DFT results

an N-vacancy center plus extra F in the near-interface region of the Si₃N₄/Si(001) structure (within non-crystalline Si₃N₄, 3.7 Å from interface no. 1) was studied in HSE06 (remark: one site in one model), where its net spin magnetic moment in charge state +1 equals 1 Bohr magnetons, its nearest-neighbour distance of the F atom (F–Si), q = +1 equals 1.638 Å, its net atomic charge on the F atom from IAO population analysis, charge state +1 equals -0.49 e and its maximum Hirshfeld spin moment on a single atom (Si), charge state +1 equals 0.27 Bohr magnetons.